Calculated properties

PBE gives Ni2CuAl3 (P4mm) a N(E) within ~0.2 eV of EF of 0.355 states/eV per atom.